| crystal | system | theory | remark | average of the three principal values of the ¹⁹⁵Pt hyperfine tensor [MHz] |
|---|---|---|---|---|
| 4H-carborundum | Pt interstitial defect, 4H polytype, charge +1, spin 1/2, about C1 symmetry, nucleus: Pt with 3 C at 1.93 to 2.18 Å and 4 Si at 2.14 to 2.53 Å, part of the defect, 1.93 Å from the atom with the most spin | DD-PBE0 on HSE06 geometries | transition-metal guests' couplings missed their lab check; much of the isotropic part may be the PAW potential's error; the orbital term is left out, and may be large | -382 |